bare β-Ga2O3 (010) surface, C atom (bonded to H and 2 O, and to O of the surface) of intact adsorbed HCOOH, adsorbed at an areal density of 0.73/nm² by r2SCAN+rVV10 (remark: the surface is metastable, as it has a lower form; at best metastable, as a reacted form is lower; a bond of the surface opens) => carbon–hydrogen bond length 1.10 Å, distance from C to its nearest bonded O neighbour 1.34 Å, longest C–O bond 1.41 Å, C–O(surf) bond length 1.46 Å, perpendicular height above the outermost heavy atom of the adsorbate-free substrate 1.3 Å
atomic hydrogen adsorbed on ruthenium (0001) with hydrogen preadsorbed at 9.8 atoms/nm², surface cell area 1.02 nm² by RPBE//rev-vdW-DF2 (remark: the same calculation in rev-vdW-DF2 missed its lab check on clean surfaces) => formation energy relative to H2(g) -0.37 eV, ΔΔE_ads vs. clean surface (positive = weaker binding) 0.10 eV
OH-terminated α-cristobalite SiO2(101) with 4.9 OH nm⁻² as single silanols, reaction O-Y(MeCp)2* + H2O → O-Y(MeCp)(OH)* + MeCpH (co-reactant's ligand exchange; following O-H* + Y(MeCp)3 → O-Y(MeCp)2* + MeCpH; the grafted Y is bonded to one O and one OH of the surface), 1.63 nm² supercell by RPBE//r2SCAN+rVV10 (remark: r2SCAN+rVV10 missed its lab check on barriers; the path ends above the lowest product, and the step's own rise may be far lower) => maximum rise in energy from any state to a later one on the full reaction and desorption profile 0.87 eV
bilayer of MoSiGeN4 (N-Si-N-Mo-N-Ge-N from the bottom) on MoSi2N4 in AbBcBbA BaAcAaB stacking, atomic planes listed from the bottom, A/B/C for anions, layers strained to share one in-plane unit cell by r2SCAN+rVV10 (remark: not checked against measurements) => valence-band maximum (VBM) at Γ vs. vacuum above the slab -5.903 eV, layer 1 character of the valence-band maximum (bottom layer = 1) 38 %, layer 2 character of the valence-band maximum (bottom layer = 1) 62 %, conduction band minimum at K relative to the top vacuum level -4.259 eV, contribution of layer 1 from the bottom to the conduction band minimum 0.00 %, contribution of layer 2 from the bottom to the conduction band minimum 100 %
amorphous HfO2 bearing 6.7 OH groups per square nanometer, surface Hf atom (bonded to 6 O, and to I of the adsorbate; 3.2 Å below the adsorbate-free surface's top heavy atom) beside reacted SiI4 (split into I3Si (on O) and I (on Hf)), adsorbed at an areal density of 0.84/nm² by HSE06 ΔSCF on r2SCAN+rVV10 geometries (remark: its lab check passed, but had no case like this; one small patch, and a learned potential made the glass; other products may be lower; less sure for a transition metal in a compound) => Hf 4f7/2 chemical shift referenced to the substrate's own Hf 4f7/2 line 0.34 eV
amorphous ternary oxide containing indium and zinc in a mole ratio of 1 to 5, Zn atom (bonded to 4 O; 3.37 Å from the defect) at interstitial H (charge -1; as H on metal; nearest metals Zn at 1.6 Å, Zn at 1.7 Å, Zn at 2.4 Å, Zn at 2.5 Å and In at 3.1 Å) by r²SCAN (remark: not checked against measurements; a learned potential made the glass; usually not the lowest form at this charge; without the cell's charged background, about 0.2 eV higher per unit of positive charge; with the core hole its sign may differ) => ΔEB(Zn 1s, initial state) with respect to the pristine-film Zn average -0.03 eV, ΔEB(Zn 1s, initial state) with respect to the same site in the defect-free cell 0.08 eV
MoS2 (P63/mmc), 2H polytype, in shear on (0001) along [2-1-10], other stresses relaxed by r2SCAN+rVV10 => normal strain εn across the shear plane at γ = 1.4% 0.0 %, normal strain εn across the shear plane at γ = 3.5% 0.2 %, normal strain εn across the shear plane at γ = 5.2% 0.5 %, normal strain εn across the shear plane at γ = 6.1% 0.7 %, normal strain εn across the shear plane at γ = 7% 0.9 %, normal strain εn across the shear plane at γ = 7.9% 1.0 %
the reaction H2* → 2 H* on Rh(211) precovered with 2.2 (Cp) per nm², 1.78 nm² cell by r2SCAN+rVV10//rev-vdW-DF2 (remark: the same calculation in rev-vdW-DF2 missed its lab check on clean surfaces' barriers; the layer rearranges into a higher form than its reference, and a lower one may exist; the slab's lower magnetic state isn't used) => Ea,rev (from separately adsorbed products) 0.90 eV, apparent activation energy relative to the gas-phase reactant -0.29 eV